DFT results

Cu3Co3Fe2 [P4mm] (under biaxial strain of +3.6% in the (001) plane, other dimensions fixed) was studied in SevenNet-0 (machine-learned potential), where its energy relative to the unstrained structure equals 26.35 meV atom⁻¹ and its average in-plane stress (tensile positive) equals 8.769 GPa.
ordered Mg0.75Zn0.25O [C2/m] (under biaxial strain of +1.5% in the (001) plane) was studied in rigid-ion Morse (force field), where its energy relative to the unstrained structure equals 4.270 meV atom⁻¹ and its average in-plane stress (tensile positive) equals 4.707 GPa.
NiTiZr2Si4 [Pm] (under biaxial strain of -4.5% in the (100) plane, other dimensions fixed) was studied in MACE-MPA-0 (machine-learned potential), where its energy relative to the unstrained structure equals 71.72 meV atom⁻¹ and its average in-plane stress (tensile positive) equals -18.78 GPa.
Within CHGNet 0.3.0 (machine-learned potential), NiCoNa2O4 [P-3m1] (under biaxial strain of -1.6% in the (0001) plane) is found to have an energy relative to the unstrained structure of 3.214 meV atom⁻¹ and an average in-plane stress (tensile positive) of -2.945 GPa.
MgZn3O4 [P3m1] (-1.2% biaxial strain in the (0001) plane) was studied in SevenNet-0 (machine-learned potential), where its energy relative to the unstrained structure equals 2.359 meV atom⁻¹ and its average in-plane stress (tensile positive) equals -2.572 GPa.
Within rigid-ion Morse (force field), AlLiO2 [P4_12_12] (under biaxial strain of +0.5% in the (001) plane) is found to have an energy relative to the unstrained structure of 0.168 meV atom⁻¹ and an average in-plane stress (tensile positive) of 0.540 GPa.
Within LDA, ordered YSc0.5Al0.5N2 [R-3m] (under biaxial strain of +1.5% in the (10-10) plane) is found to have an energy relative to the unstrained structure of 6.231 meV atom⁻¹ and an average in-plane stress (tensile positive) of 5.528 GPa.
ordered In0.5Al0.25Ga0.25As0.25Sb0.75 [Amm2] (strained +3.6% in shear between [001] and [010]) was studied in PBEsol, where its energy relative to the unstrained structure equals 3.879 meV atom⁻¹ and its σ_shear equals 1.139 GPa.
Within PBE, Ti5Nb [Pmmm] (-1.2% biaxial strain in the (010) plane) (remark: doubtful) is found to have an energy relative to the unstrained structure of 1.103 meV atom⁻¹.
Within PET-MAD-S 1.6 (machine-learned potential), AgP2 [P2_1/c] (under biaxial strain of +2% in the (001) plane) is found to have an energy relative to the unstrained structure of 4.218 meV atom⁻¹ and an average in-plane stress (tensile positive) of 1.740 GPa.
Within PET-OMat-S (machine-learned potential), thortveitite-type Mg2As2O7 [C2/m] (-2% uniaxial strain along [100]) is found to have an energy relative to the unstrained structure of 1.434 meV atom⁻¹ and a uniaxial stress (tension positive) of -1.830 GPa.
rhombohedral Al4C3 [R-3m] (under biaxial strain of +4.5% in the (11-20) plane, other dimensions fixed) was studied in PBEsol, where its energy relative to the unstrained structure equals 52.88 meV atom⁻¹ and its average in-plane stress (tensile positive) equals 14.90 GPa.